Computed values

r2SCAN+rVV10 gives a vacuum-separated HfO2 (-101) slab containing 5 cation layers and constructed from the monoclinic structure (space group P21/c) (bare surfaces) (remark: not checked against measurements) a surface stress along the 5.18 Å cell edge (tensile positive) of -1.87 N/m, a surface stress component perpendicular to the 5.18 Å axis (positive in tension) of 5.44 N/m and an absolute value of the shear surface stress τxy with x parallel to the 5.18 Å lattice vector of 0.16 N/m.